baddeleyite-type hafnium oxide, Cu diffusing interstitially, path: the lowest for long-range travel, charge +2 | DFT-PBEsol (remark: a rival form or path lies close; the supercell may bias an open shell's anisotropy; not checked against measurements) | dE_m/dε for in-plane biaxial strain, (001) plane (ε > 0 in tension): -36 meV/% | slope of the hopping barrier versus tensile strain for uniaxial loading along [100]: 37 meV/%
α-alumina, Cu diffusing interstitially, path: the lowest for long-range travel, charge +2 | DFT-PBEsol (remark: the supercell may bias an open shell's anisotropy; not checked against measurements) | dE_m/dε for in-plane biaxial strain, (001) plane (ε > 0 in tension): -38 meV/% | min. dE_m/dε over orientations (uniaxial stress ∥ [100], tensile ε > 0): -45 meV/% | largest (most positive) strain coefficient of the migration energy among orientations, under uniaxial tension along [100]: 3 meV/%
4H-SiC (space group P63mc), N migration by the vacancy mechanism, path: the lowest for long-range travel within one plane, on C's site, paired with a vacancy of C, charge +2 | DFT-PBEsol (remark: a rival form or path lies close; the pair may not be bound; the supercell may bias an open shell's anisotropy; not checked against measurements) | dE_m/dε for in-plane biaxial strain, (001) plane (ε > 0 in tension): -47 meV/% | min. dE_m/dε over orientations (uniaxial stress ∥ [100], tensile ε > 0): -48 meV/% | largest (most positive) strain coefficient of the migration energy among orientations, under uniaxial tension along [100]: 26 meV/%